Calculated properties

At the HSE06 hybrid DFT level, a cadmium dopant on a gallium site in Ga₂InN₄Sc (C2/m) (1 of 8 replaced) (remark: doubtful: it includes the strain energy of another functional's geometry) shows a substitution energy of 3.41 eV. According to DFT (PBEsol), Pb₂Pd₉Sn (P-3m1) has a density of states within about 0.4 eV of the Fermi level of 0.456 states/eV per atom and an energy of mixing from Pd3Sn and Pd3Pb in the Pm-3m structure of 1.599 meV/atom. According to r2SCAN+D4, an ultrathin sheet of SeTe₂ (P6₃mc) (2-layer) has a cleavage energy of 0.32 J/m2. According to DFT (PBEsol), an Al₃MnSi₂Y₃(10-10) slab (P-62m) (film 17.7 angstroms in thickness) (remark: not the ground state) has a surface energy of 1.55 J/m2. According to MACE-MPA-0 (machine-learned potential), La₈OPd₂S₃Se₂ (C2/m) has a formation energy of -1.79 eV/atom. According to DFT (PBEsol), a silver dopant on an indium site (next to 12 Cu, 3 Hf and 1 In) in Cu₈HfIn₃ (Cm) (1 of 9 replaced) has a density of states within about 0.4 eV of the Fermi level of 0.246 states/eV per atom. At the HSEsol level, a Ta₈Ti(100) slab (I4/mmm) (film 19.6 angstroms in thickness) (remark: doubtful: it includes the strain energy of another functional's geometry) shows a surface energy of 2.78 J/m2. At the MACE-MPA-0 (machine-learned potential) level, Al₂Co₂NbPt₂Ti (C222) shows a formation energy of -0.66 eV/atom. At the DFT (PBEsol) level, an Au₃Y₄Zn(110) slab (P4/mmm) (film 12.6 angstroms in thickness) shows a surface energy of 1.14 J/m2. At the MS-PBEl level, a mercury dopant on an aluminum site (8-fold site) in Ag₂Al₉Ca₃ (C2/m) (1 of 18 replaced) (remark: doubtful: it includes the strain energy of another functional's geometry) shows a substitution energy of -0.32 eV. According to r2SCAN+SOC, a lithium dopant on a silver site in AgAu₂ (I4/mmm) (1 of 9 replaced) has a density of states within about 0.4 eV of the Fermi level of 0.268 states/eV per atom. At the HSE12s level, a Ru₅W(10-10) slab (P-62m) (film 8.2 angstroms in thickness) (remark: doubtful: it includes the strain energy of another functional's geometry) shows a surface energy of 3.60 J/m2. At the HSE06 hybrid DFT level, Sc3RuGa2Al3 (P31m) shows a density of states within about 0.4 eV of the Fermi level of 0.407 states/eV per atom. According to PBEsol+DMFT, Pt substituting for Ni in ScTiNi2 (P4/mmm) (6.25% Pt) has a largest lasting moment of a d shell in the paramagnet of 0.132 μB and a largest instantaneous moment of a d shell of 1.636 μB. According to r2SCAN+SOC, a germanium dopant on a gallium site (4-fold site) in Ga₃Ir₄NiY₂ (C222) (1 of 9 replaced) (remark: doubtful: it includes the strain energy of another functional's geometry) has a substitution energy of -0.03 eV. At the r2SCAN meta-GGA level, neutral antisite platinum on the phosphorus sublattice in BaPPt₂ (I4₁/amd) (32-atom simulation cell, with respect to the elemental phases) shows a formation energy of 1.93 eV. At the HSE12s level, a HfN₅Y₄(110) slab (I4/m) (film 10.7 angstroms in thickness) shows a work function of 1.88 eV. At the rVV10 level, a sheet of NiCl2 (P63mc) (2 layers) shows a cleavage energy of 0.31 J/m2. At the PET-OMat-S (machine-learned potential) level, SSc₂Si (R-3m) shows a volume of 19.1 Å³/atom. At the HISS level, a Ta₃Te₄(0001) slab (P6₃/m) (film 8.9 angstroms in thickness) shows a calculated band gap of 0.00 eV. At the vdW-DF3-opt2 level, Ge₂PdRhSr (P4/nmm) shows a density of states within about 0.4 eV of the Fermi level of 0.450 states/eV per atom. At the r2SCAN meta-GGA level, a neutral Cu vacancy (next to 12 Cu) in Cu7Si (Fm-3m) (32-atom cell) shows a density of states within about 0.4 eV of the Fermi level of 0.257 states/eV per atom. According to SevenNet-l3i5 (machine-learned potential), a magnesium dopant on a zinc site (site 1 of 2) in Cd₂Hg₃S₈Zn₃ (P-4) (1 of 6 replaced) has a substitution energy of -1.15 eV. According to r2SCAN meta-GGA, an As₂CrMo(110) slab (Pmc2₁) (film 11.6 angstroms in thickness) (remark: doubtful) has a magnetic moment of 0.49 μB/atom. At the r2SCAN meta-GGA level, the (110) surface of Hf5Se4 (I4/m) (7.3 Å film) shows a surface energy of 0.62 J/m2. At the r2SCAN meta-GGA level, Lu₅ScSiZn₅ (Cmm2) shows a density of states within about 0.4 eV of the Fermi level of 0.574 states/eV per atom and an energy of mixing from Sc6Zn5Si and Lu6Zn5Si in the Cmmm structure of 5.937 meV/atom. According to r2SCAN+D3(BJ), a HfO₂(010) slab (Pbcn) (film 11.4 angstroms in thickness) has an electron affinity of 2.56 eV. In the lab, HfO2 (phase not stated) shows an electron affinity of 2.5 eV. At the r2SCAN meta-GGA level, a neutral vacant nickel site (next to 8 Ni and 4 Pd) in Ni₅Pd₄ (I4/mmm) (27-atom host supercell, Ni-rich regime) (remark: doubtful: it includes the strain energy of another functional's geometry) shows a formation energy of 0.89 eV. According to DFT (PBEsol), a neutral vacant uranium site in U₂W (I4/mmm) (cell size N_atoms = 27) has a density of states within about 0.4 eV of the Fermi level of 2.039 states/eV per atom. At the HSE06 hybrid DFT level, a FeGeNb(001) slab (Pnma) (film 10.5 angstroms in thickness) (remark: doubtful: it includes the strain energy of another functional's geometry) shows a surface energy of -0.11 J/m2. At the DFT-LDA level, Fe₄GaInY₄ (C2/m) shows a density of states within about 0.4 eV of the Fermi level of 0.959 states/eV per atom and an energy of mixing from Y2Fe2In and Y2Fe2Ga in the Cmmm structure of 7.922 meV/atom. According to DFT (PBEsol), an O₂Sc(010) slab (C2/m) (film 5.0 angstroms in thickness) has a surface energy of 1.53 J/m2.